Crystal  Theory  Remark  Result
melt-quenched amorphous Si–B–N–O (30 at.% Si, 42 at.% B, 19 at.% N and 9 at.% O, 2.638 g/cc)  r2SCAN+rVV10  a learned potential made the glass  isochoric specific heat capacity from harmonic phonons at 500 K 1.14 kJ/(kg K); isochoric specific heat capacity from harmonic phonons at 600 K 1.22 kJ/(kg K)
melt-quenched amorphous Si0.5C0.5:H (24 at.% H, 1.773 g/cc)  r2SCAN+rVV10  a learned potential made the glass  isochoric specific heat capacity from harmonic phonons at 100 K 0.195 kJ/(kg K); isochoric specific heat capacity from harmonic phonons at 150 K 0.371 kJ/(kg K); isochoric specific heat capacity from harmonic phonons at 200 K 0.544 kJ/(kg K); isochoric specific heat capacity from harmonic phonons at 250 K 0.701 kJ/(kg K); isochoric specific heat capacity from harmonic phonons at 300 K 0.834 kJ/(kg K); isochoric specific heat capacity from harmonic phonons at 400 K 1.03 kJ/(kg K)
melt-quenched amorphous HfAlOx (Hf:Al = 56:44)  r2SCAN+rVV10  a learned potential made the glass  isochoric specific heat capacity from harmonic phonons at 100 K 0.130 kJ/(kg K); isochoric specific heat capacity from harmonic phonons at 150 K 0.203 kJ/(kg K); isochoric specific heat capacity from harmonic phonons at 200 K 0.266 kJ/(kg K); isochoric specific heat capacity from harmonic phonons at 250 K 0.315 kJ/(kg K); isochoric specific heat capacity from harmonic phonons at 300 K 0.352 kJ/(kg K); isochoric specific heat capacity from harmonic phonons at 400 K 0.401 kJ/(kg K)
amorphous Al29Ti27Zr25Hf19 oxide  r2SCAN+rVV10  a learned potential made the glass  isochoric specific heat capacity from harmonic phonons at 100 K 0.169 kJ/(kg K); isochoric specific heat capacity from harmonic phonons at 150 K 0.273 kJ/(kg K); isochoric specific heat capacity from harmonic phonons at 200 K 0.359 kJ/(kg K); isochoric specific heat capacity from harmonic phonons at 250 K 0.425 kJ/(kg K); isochoric specific heat capacity from harmonic phonons at 300 K 0.475 kJ/(kg K); isochoric specific heat capacity from harmonic phonons at 400 K 0.540 kJ/(kg K)
amorphous Ge23Sb6Se47S24  r2SCAN+rVV10  a learned potential made the glass  isochoric specific heat capacity from harmonic phonons at 500 K 0.352 kJ/(kg K); isochoric specific heat capacity from harmonic phonons at 600 K 0.355 kJ/(kg K)
melt-quenched amorphous Ta–Cu–N (51 at.% Ta, 27 at.% Cu and 22 at.% N)  r2SCAN  a learned potential made the glass  isochoric specific heat capacity from harmonic phonons at 500 K 0.210 kJ/(kg K); isochoric specific heat capacity from harmonic phonons at 600 K 0.214 kJ/(kg K)
melt-quenched amorphous Ge–Sb–Te–S (33 at.% Ge, 26 at.% Sb, 30 at.% Te and 11 at.% S)  r2SCAN+rVV10  a learned potential made the glass  isochoric specific heat capacity from harmonic phonons at 500 K 0.252 kJ/(kg K); isochoric specific heat capacity from harmonic phonons at 600 K 0.253 kJ/(kg K)
a-Fe–Zr–P (63 at.% Fe, 20 at.% Zr and 17 at.% P)  r2SCAN  a learned potential made the glass  isochoric specific heat capacity from harmonic phonons at 100 K 0.232 kJ/(kg K); isochoric specific heat capacity from harmonic phonons at 150 K 0.311 kJ/(kg K); isochoric specific heat capacity from harmonic phonons at 200 K 0.351 kJ/(kg K); isochoric specific heat capacity from harmonic phonons at 250 K 0.374 kJ/(kg K); isochoric specific heat capacity from harmonic phonons at 300 K 0.388 kJ/(kg K); isochoric specific heat capacity from harmonic phonons at 400 K 0.402 kJ/(kg K)
melt-quenched amorphous Ge–Te–S (48 at.% Ge, 37 at.% Te and 15 at.% S)  r2SCAN+rVV10  a learned potential made the glass  isochoric specific heat capacity from harmonic phonons at 100 K 0.209 kJ/(kg K); isochoric specific heat capacity from harmonic phonons at 150 K 0.244 kJ/(kg K); isochoric specific heat capacity from harmonic phonons at 200 K 0.260 kJ/(kg K); isochoric specific heat capacity from harmonic phonons at 250 K 0.269 kJ/(kg K); isochoric specific heat capacity from harmonic phonons at 300 K 0.274 kJ/(kg K); isochoric specific heat capacity from harmonic phonons at 400 K 0.280 kJ/(kg K)
melt-quenched amorphous AlHfSiOx (Al:Hf:Si = 53:36:11)  r2SCAN+rVV10  a learned potential made the glass  isochoric specific heat capacity from harmonic phonons at 100 K 0.149 kJ/(kg K); isochoric specific heat capacity from harmonic phonons at 150 K 0.239 kJ/(kg K); isochoric specific heat capacity from harmonic phonons at 200 K 0.315 kJ/(kg K); isochoric specific heat capacity from harmonic phonons at 250 K 0.376 kJ/(kg K); isochoric specific heat capacity from harmonic phonons at 300 K 0.424 kJ/(kg K); isochoric specific heat capacity from harmonic phonons at 400 K 0.489 kJ/(kg K)
melt-quenched amorphous SiC (atomic ratio Si:C = 22:78, 2.014 g/cc)  r2SCAN+rVV10  a learned potential made the glass  isochoric specific heat capacity from harmonic phonons at 100 K 0.202 kJ/(kg K); isochoric specific heat capacity from harmonic phonons at 150 K 0.370 kJ/(kg K); isochoric specific heat capacity from harmonic phonons at 200 K 0.530 kJ/(kg K); isochoric specific heat capacity from harmonic phonons at 250 K 0.671 kJ/(kg K); isochoric specific heat capacity from harmonic phonons at 300 K 0.795 kJ/(kg K); isochoric specific heat capacity from harmonic phonons at 400 K 0.991 kJ/(kg K)
amorphous Cu50Nb12.5Ni12.5Ti12.5Zr12.5  r2SCAN  a learned potential made the glass  isochoric specific heat capacity from harmonic phonons at 500 K 0.358 kJ/(kg K); isochoric specific heat capacity from harmonic phonons at 600 K 0.361 kJ/(kg K)